First-principles data

Q: What does DFT-HSE06 give for CuNbPt (P-6m2)?
A: The density of states N(E) averaged over approximately EF ± 0.2 eV is 0.572 states/eV per atom, the mean Fermi speed is 5.850 10⁵ m/s, the G_VRH is 74.66 GPa, the VRH-averaged elastic modulus E is 201.3 GPa, the elastic stiffness coefficient c11 is 355.0 GPa and the elastic stiffness coefficient c12 is 204.6 GPa.

Q: What does DFT-HSE06 give for AuPtY₂ (Amm2) (with the lattice vectors of Y₂PtCu)?
A: The density of states N(E) averaged over approximately EF ± 0.2 eV is 0.466 states/eV per atom and the mean Fermi speed is 5.802 10⁵ m/s.

Q: What does DFT (LDA) give for NiAs-type CuSn ((0001) biaxial strain, ε = +1%)?
A: The density of states N(E) averaged over approximately EF ± 0.2 eV is 0.334 states/eV per atom and the mean Fermi speed is 11.66 10⁵ m/s.

Task: estimate the optB88-vdW result for AlLaZn (Ima2).
Answer: density of states N(E) averaged over approximately EF ± 0.2 eV 0.464 states/eV per atom

Task: estimate the DFT-HSE06 result for Pd5Si (R32).
Answer: density of states N(E) averaged over approximately EF ± 0.2 eV 0.463 states/eV per atom

Q: What does DFT-PBEsol give for CuInSr (C2/m) (with the lattice vectors of SrAgIn)?
A: The density of states N(E) averaged over approximately EF ± 0.2 eV is 0.540 states/eV per atom, the Drude plasma energy ħω_p averaged over directions is 3.328 eV and the ρ × λ (directional average) is 24.37 10⁻¹⁶ Ω m².

Q: What does DFT-PBEsol give for W4TaN5 (P-6m2)?
A: The density of states N(E) averaged over approximately EF ± 0.2 eV is 0.413 states/eV per atom, the G_VRH is 187.1 GPa, the VRH-averaged elastic modulus E is 484.9 GPa, the elastic stiffness coefficient c11 is 678.6 GPa, the elastic stiffness coefficient c12 is 209.8 GPa and the elastic stiffness coefficient c13 is 259.5 GPa.

Task: estimate the EV93 result for FePrSi (P4/nmm).
Answer: density of states N(E) averaged over approximately EF ± 0.2 eV 2.265 states/eV per atom and largest local magnetic moment (spin contribution) 0.024 μ_B

Task: estimate the HSE12s result for Mn₄NbPb (F-43m).
Answer: density of states N(E) averaged over approximately EF ± 0.2 eV 0.475 states/eV per atom, spin polarisation near the Fermi level -6.14 %, G_VRH 30.31 GPa, VRH-averaged elastic modulus E 77.76 GPa, elastic stiffness coefficient c11 85.47 GPa and elastic stiffness coefficient c12 46.72 GPa

Task: estimate the DFT-r2SCAN result for CaCuNP (P4/nmm).
Answer: density of states N(E) averaged over approximately EF ± 0.2 eV 0.175 states/eV per atom

Q: What does DFT-PBEsol give for hcp Fe ((11-20) biaxial strain, ε = +0.75%)?
A: The density of states N(E) averaged over approximately EF ± 0.2 eV is 1.219 states/eV per atom, the mean Fermi speed is 3.714 10⁵ m/s, the elastic strain energy is 2.238 meV/atom and the mean in-plane stress σ∥ (positive = tensile) is 5.029 GPa.

Task: estimate the DFT (LDA) result for Mg₄NiRh (P4/mmm) (remark: doubtful).
Answer: density of states N(E) averaged over approximately EF ± 0.2 eV 0.373 states/eV per atom

Q: What does DFT-HSE06 give for La3RhAl3Sn2 (P-62m)?
A: The density of states N(E) averaged over approximately EF ± 0.2 eV is 0.242 states/eV per atom.

Q: What does BEEF-vdW give for CGe₂Sn (R3m) (pressurized to 2 GPa)?
A: The density of states N(E) averaged over approximately EF ± 0.2 eV is 0.070 states/eV per atom.

Task: estimate the optB88-vdW result for NaCl-type GaTe.
Answer: density of states N(E) averaged over approximately EF ± 0.2 eV 0.441 states/eV per atom and mean Fermi speed 10.44 10⁵ m/s

Q: What does r2SCAN+rVV10 give for Heusler Co2MnGa (Fm-3m)?
A: The density of states N(E) averaged over approximately EF ± 0.2 eV is 0.659 states/eV per atom, the mean Fermi speed is 2.321 10⁵ m/s, the spin polarisation near the Fermi level is 19.30 % and the largest local magnetic moment (spin contribution) is 3.002 μ_B.
As measured, Co2MnGa (Fm-3m) has an ordered moment of 3 μB (L21, for Mn).

Q: What does LAK give for GeNb₂SiTa₂ (P4mm)?
A: The density of states N(E) averaged over approximately EF ± 0.2 eV is 0.465 states/eV per atom.

Task: estimate the mBEEF result for CaCoGaLa (F-43m) (remark: not the ground state).
Answer: density of states N(E) averaged over approximately EF ± 0.2 eV 0.654 states/eV per atom, mean Fermi speed 3.899 10⁵ m/s, spin polarisation near the Fermi level 2.35 % and largest local magnetic moment (spin contribution) 1.822 μ_B

Task: estimate the DFT-HSE06 result for Au4Ga3 (I4/mmm).
Answer: density of states N(E) averaged over approximately EF ± 0.2 eV 0.211 states/eV per atom

Task: estimate the DFT-r2SCAN result for Mo₄TaW (Cmmm) ((010) biaxial strain, ε = -3%).
Answer: density of states N(E) averaged over approximately EF ± 0.2 eV 0.443 states/eV per atom, elastic strain energy 51.06 meV/atom and mean in-plane stress σ∥ (positive = tensile) -17.63 GPa

Q: What does DFT-PBEsol give for N₃NbTaV (Amm2)?
A: The density of states N(E) averaged over approximately EF ± 0.2 eV is 0.146 states/eV per atom, the G_VRH is 240.9 GPa, the VRH-averaged elastic modulus E is 585.8 GPa, the Voigt-Reuss-Hill Poisson ratio ν_VRH is 0.216, the longitudinal acoustic velocity (polycrystalline average) is 8.066 km s⁻¹ and the vt (polycrystal) is 4.857 km s⁻¹.

Task: estimate the DFT (LDA) result for HfInTiZn (P4mm).
Answer: density of states N(E) averaged over approximately EF ± 0.2 eV 0.913 states/eV per atom and mean Fermi speed 2.707 10⁵ m/s

Q: What does r2SCAN+SOC give for LaNiRhZn (R3m)?
A: The density of states N(E) averaged over approximately EF ± 0.2 eV is 0.607 states/eV per atom and the mean Fermi speed is 4.434 10⁵ m/s.

Task: estimate the vdW-DF3-opt1 result for PdCu2Ag (P4/mmm) (on the lattice of PdCu2In) (remark: doubtful).
Answer: density of states N(E) averaged over approximately EF ± 0.2 eV 0.306 states/eV per atom

Task: estimate the DFT-HSE06 result for Al₂CuPtTi₂ (P-6m2).
Answer: density of states N(E) averaged over approximately EF ± 0.2 eV 0.560 states/eV per atom

Q: What does DFT (LDA) give for Al₅Si₃ (Cmmm) (with the lattice vectors of Ga₃Al₅)?
A: The density of states N(E) averaged over approximately EF ± 0.2 eV is 0.433 states/eV per atom.

Q: What does DFT-HSE06 give for In₃IrLa (I4mm)?
A: The density of states N(E) averaged over approximately EF ± 0.2 eV is 0.493 states/eV per atom, the G_VRH is 26.27 GPa, the VRH-averaged elastic modulus E is 70.88 GPa, the elastic stiffness coefficient c11 is 106.7 GPa, the elastic stiffness coefficient c12 is 68.41 GPa and the elastic stiffness coefficient c13 is 61.27 GPa.

Task: estimate the SOGGA result for Y3Zn2 (Cmmm).
Answer: density of states N(E) averaged over approximately EF ± 0.2 eV 1.353 states/eV per atom

Q: What does DFT-PBEsol give for Hg₂MoN₄W (P-6m2)?
A: The density of states N(E) averaged over approximately EF ± 0.2 eV is 0.353 states/eV per atom.

Task: estimate the r2SCAN-L result for IrPt₂ (P-3m1).
Answer: density of states N(E) averaged over approximately EF ± 0.2 eV 1.587 states/eV per atom and mean Fermi speed 3.744 10⁵ m/s

Q: What does MN15-L give for Pt3Se4Te2 (P3m1)?
A: The density of states N(E) averaged over approximately EF ± 0.2 eV is 0.290 states/eV per atom.

Task: estimate the DFT-PBEsol result for Sn4SiGe5 (Imm2) (-3% biaxial strain in the (010) plane).
Answer: density of states N(E) averaged over approximately EF ± 0.2 eV 0.110 states/eV per atom, elastic strain energy 15.30 meV/atom and mean in-plane stress σ∥ (positive = tensile) -3.011 GPa